Compound	Case	Theory	Remark	Segregation energy from a substitutional site in bulk Cu (negative if bound) [eV]
Si at the Σ19(331)[1-10] STGB in fcc Cu	substituting for Cu on the boundary plane, one solute atom per 1.11 nm²	r²SCAN	this method missed its lab check	-0.05